compound  symmetry  method  E_f [eV/atom]
orthorhombic cesium yttrium mercury selenide CsYHgSe3  Cmcm, orthorhombic  vdW-DF-cx  -1.28